[r2SCAN+rVV10] perovskite cell of 8 BaTiO3 units with co-substitution of 2 Ba by Sr and 2 Ti by Hf, one fully relaxed SQS supercell, Cm symmetry, a_pc ≤ b_pc ≤ c_pc (remark: not checked against measurements; the cell is polar, so this may be a frozen ferroelectric's response; includes local shifts around the defects): ionic polarization P_ion (nominal charges) = 20.2 μC/cm2
[ωB97M-V//ωB97X-D3(BJ)] gas-phase dissociation Ti(CH2Ph)Cl3⁻ → Ti(CH2Ph)Cl2 + Cl⁻ (remark: not checked against measurements): ΔE_diss(0 K) = 2.73 eV
[HSE06 on r2SCAN+rVV10 geometries] HfO2:Ho (Pca2₁, 6.25% cation-site substitution, 1.56% of O sites vacant for charge balance), zero external stress, single Hf30Ho2O63 SQS cell, lowest-lying free (unconstrained) switching path found, 32-f.u. cell (remark: 4f levels left out): theoretical electronic band gap (at the transition state) = 4.88 eV
[optB88-vdW//rev-vdW-DF2] surface reaction SiH2I2(ads) → SiHI2(ads) + H(ads) on Co/Si-terminated CoSi(100) initially covered with CO at 3.4 per nm², cell cross-section 1.17 nm^2 (remark: the same calculation in rev-vdW-DF2 missed its lab check on clean surfaces' barriers): E_a,rev (from separately adsorbed products) = 0.22 eV, apparent activation energy relative to the gas-phase reactant = -2.07 eV
[PBEsol ΔSCF on r2SCAN+rVV10 geometries] clean (110) surface of molybdenum, O atom (bonded to C and Ti, and to Mo of the surface; one of 2 alike) of intact adsorbed Ti(OiPr)4, at a coverage of 0.65/nm² (remark: not checked against measurements): core-level O 1s binding-energy shift (relative to O bonded to C and Ti in gaseous Ti(OiPr)4, after adding the adsorbate-free surface's work function) = 0.12 eV
[PBEsol ΔSCF on r2SCAN+rVV10 geometries] pristine (-111) facet of m-ZrO2, surface Zr atom (bonded to 6 O, and to O of the adsorbate; 1.4 Å below the adsorbate-free surface's top heavy atom; one of 2 alike) beside intact adsorbed O3, at a coverage of 0.75/nm² (remark: its lab check passed, but had no case like this; less sure for a transition metal in a compound): Zr 3d5/2 core-level shift with respect to the substrate line = -0.04 eV
[rev-vdW-DF2] the reaction TaH2(NH2)Cp2* → TaH(NH2)Cp2* + H* on N-terminated ε-TaN(10-11) (remark: an H atom lies under the surface at this top, so a lower path may exist): tantalum-hydrogen distance in the activated complex (bond being broken) = 3.23 Å, TS imaginary mode frequency with a frozen slab (absolute value) = 685 cm⁻¹, net QTAIM charge on the adsorbate in the transition state = -1.14 e, zero-point energy contribution to the forward activation barrier = 0.01 eV
[HSE06 ΔSCF on r2SCAN+rVV10 geometries] hydroxyl-terminated bixbyite In2O3(111) with 3.4 bridging OH groups per square nanometer, surface In atom (bonded to 5 O, and to N of the adsorbate; 1.3 Å below the adsorbate-free surface's top heavy atom) beside the adsorbed product of the step O-H* + SiH2(NEt2)2 → O-SiH2(NEt2)* + HNEt2, at a coverage of 0.56/nm² (remark: its lab check passed, but had no case like this; its calibration, in a metal, may not carry over; the product may have lower forms): In 3d5/2 core ionization energy (relative to the vacuum level of the surface with no adsorbate, calibrated using one experimental peak) = 448.47 eV